Simulation summary

DFT-r2SCAN predicts that the V_Ni–H complex in nickel disilicide (NiSi₂) (Fm3̄m) (remark: not checked against measurements) has a common logarithm of the vacancy content per matrix atom that puts half of the H in H–vacancy complexes at 100 °C of -11.1, a common logarithm of the vacancy content per matrix atom that puts half of the H in H–vacancy complexes at 400 °C of -6.6 and a common logarithm of the vacancy content per matrix atom that puts half of the H in H–vacancy complexes at 800 °C of -4.3.